ZrMoS2Te2 (Cm) was studied in r²SCAN+D3(BJ), where its average spacing between neighboring layers equals 6.518 angstrom.
Within HSE06+D3, HfZrS2Se2 (Cm) is found to have an average spacing between neighboring layers of 6.199 angstrom.
Within r²SCAN+D3(BJ), Hf2VTe6 (C2/m) is found to have an average spacing between neighboring layers of 6.946 angstrom.
PtSnV2Se8 (C2/m) was studied in rVV10, where its average spacing between neighboring layers equals 5.679 angstrom.
AgCuS6 (C2/m) was studied in r²SCAN+D3(BJ), where its average spacing between neighboring layers equals 7.009 angstrom.
Within r²SCAN+D3(BJ), Mo2SeTe3 (Pm) is found to have an average spacing between neighboring layers of 6.959 angstrom.
ZrTiTe4 (C2/m) was studied in r²SCAN+D3(BJ), where its average spacing between neighboring layers equals 6.643 angstrom.
TiMoSe4 (Cm) was studied in r²SCAN+D3(BJ), where its average spacing between neighboring layers equals 6.299 angstrom.
W2SeTe3 (Pm) was studied in r²SCAN+D3(BJ), where its average spacing between neighboring layers equals 7.069 angstrom.
Within r²SCAN+rVV10, PdNb2S2Se4 (C2/m) is found to have an average spacing between neighboring layers of 6.056 angstrom.